[r2SCAN] tetragonal NaCuC₂ (P4/mmm), -1% [100] uniaxial strain (remark: doubtful): ε_s = 6.5
[PBEsol] tetragonal Rb₂Ca₂SbBi (P4mm), +3% [100] uniaxial strain (remark: doubtful): ε_s = 12.9
[r2SCAN+D3(BJ)] hexagonal RbCaCO₃F (P6̄m2), at the lattice parameters of RbSrCO₃F: ε_s = 10.3
[r2SCAN] Al2GeSe (I-42d), +2% biaxial strain in the (001) plane: ε_s = 12.5
[r2SCAN] orthorhombic LaNbO₄ (Cmc2₁): ε_s = 187.6; vs experiment: LaNbO4 (C2/c): static permittivity = 19.3 (ceramic, at microwave frequency)
[PBEsol] NaHgSbS4 (I-4): ε_s = 12.5
[r2SCAN] rhombohedral Li₂AgBiBr₆ (R3): ε_s = 14.6
[r2SCAN] CdSiP2 (I-42d), -1% biaxial strain in the (100) plane: ε_s = 12.1